near-interfacial V_O in Si0.5Ge0.5(001)/SiO2/HfO2 (Si0.5Ge0.5 pseudomorphic to Si), 0.1 Å into the amorphous SiO2 from interface 1, the upper (001) face of Si0.5Ge0.5 against SiO2, at a site bonded to 2 Si; TASK (remark: one site in one model; shallow levels aren't counted); stable charge across the gap of Si0.5Ge0.5 0.00 e
O vacancy with added N near the interface of SiO2 on Si0.5Ge0.5(001) strained to Si, 0.3 Å into the Si0.5Ge0.5 from interface 1; TASK (remark: one site in one model; shallow levels aren't counted); stable charge across the gap of Si0.5Ge0.5 -1 e